Simulation summary

| Compound | System | Theory | Remark | Result |
|---|---|---|---|---|
| low-density amorphous structure of InGaZnO₄ at 5.53 grams per cubic centimetre | O atom (bonded to 3 In and 1 Zn; 2.96 Å from the defect) at an O vacancy holding one H (charge +1; as H on metal; the missing O was bonded to 3 In and 1 Ga; nearest metals Ga at 1.9 Å, In at 2.3 Å, In at 2.4 Å, In at 2.5 Å and In at 3.0 Å) | HSE06 on r2SCAN geometries | such values missed their lab check; a learned potential made the glass; the sign means little, as η is near 1 | quadrupole coupling C_Q of ¹⁷O 1.90 MHz |
| clean α-Al₂O₃(0001) slab | Al atom (bonded to 3 C, and to O and Al of the surface) of intact adsorbed AlEt3, coverage 0.73 per nm² | HSE06 ΔSCF on r2SCAN+rVV10 geometries | its lab check passed, but had no case like this; at best metastable, as a reacted form is lower | core-level Al 2p3/2 binding-energy shift (relative to the substrate's own line) -0.26 eV |
| silicon (100) surface in the 2×1 reconstruction with one hydrogen atom bonded to each dimer atom | C atom (in C9H24HfN3; bonded to 3 H and N; one of 3 alike) of the adsorbed product of the step Si-H* + Hf(NEtMe)4 → Si-Hf(NEtMe)3* + HNEtMe, coverage 0.85 per nm² | r2SCAN ΔSCF on r2SCAN+rVV10 geometries | not checked against measurements; the product may have lower forms | core-level C 1s binding-energy shift (relative to C bonded to 3 H and N in gaseous Hf(NEtMe)4) -0.37 eV; initial-state part of the C 1s shift (relative to C bonded to 3 H and N in gaseous Hf(NEtMe)4) 1.01 eV; final-state (screening) part of the C 1s shift (relative to C bonded to 3 H and N in gaseous Hf(NEtMe)4) -1.38 eV |
| the aqueous cleavage of the Si-O bond of Si(OH)2F-OSi(OH)3 (a cluster model of SiO2) by water (helped by acetic acid) | 3 further explicit waters, etchant at 1 mol/L, associative path | ωB97M-V/SMD//B3LYP-D4 | this method missed its lab check | gas-phase electronic part of the Gibbs energy barrier at 25 °C 104.5 kJ/mol; continuum solvation part of the Gibbs energy barrier at 25 °C -33.3 kJ/mol; zero-point part of the Gibbs energy barrier at 25 °C -16.1 kJ/mol; thermal enthalpy part of the Gibbs energy barrier at 25 °C -0.2 kJ/mol; entropic (-TΔS) part of the Gibbs energy barrier at 25 °C 0.4 kJ/mol |